Computed values

When V5RhSi2 in P-4m2 (same cell size and shape as V5RhGa2) is calculated with PBEsol, the ρ(300 K) is 46.7 μΩ·cm.
We ran PBEsol on V2MoSi in P4_2/mmc and found that its ρ(300 K) is 64.9 μΩ·cm.
We ran r2SCAN on LaTiC in Pmmn and found that its ρ(300 K) is 89.9 μΩ·cm.
We ran PBEsol on YNi2B2 in C2/c and found that its ρ(300 K) is 42.6 μΩ·cm.